Calculated properties

Compound & Case & Method & Remark & Transition level above valence band of orthorhombic HfO2 (+1/0) [eV] \\
\hline
an O vacancy with added NH near the interface of orthorhombic HfO2(100) on amorphous SiO2 & 0.3 Å into the orthorhombic HfO2 from interface 1 & HISS & one site in one model; a metastable level in HSE06; the same calculation in HSE06 missed its lab check & 1.62 \\